DFT results

We ran r²SCAN on the (01-12) surface of AgRuO3 [R-3] (ending in O over O, from the bulk band edges) and found that its ionization energy is 6.26 eV.